Simulation summary

## orthorhombic AgNS₂ (Imm2), P = 4 GPa
r2SCAN+D3(BJ) results
a: 2.716 Å
unit cell dimension b: 8.995 Å
unit-cell parameter c: 5.204 Å
calculated density: 4.859 g/cm^3
mean nearest-neighbour (NN) spacing: 1.767 Å
min. Ag–1NN distance: 2.119 Å

## ordered SiAs₀.₅P₀.₅, nanosheet, +4% equibiaxial in-plane strain
revTPSS results
remark: doubtful
ionization energy: 5.70 eV

## trigonal ordered Cd₀.₅Hg₀.₅Te (P3m1)
PBEsol+D3 results
wavenumber of the lowest-lying optical phonon at the Brillouin zone centre (negative if imaginary): 14.10 cm^-1

## hexagonal Ir₅La (P6/mmm)
DFT (PBEsol) results
D(E) averaged from about 0.2 eV below to about 0.2 eV above EF: 1.318 states/eV per atom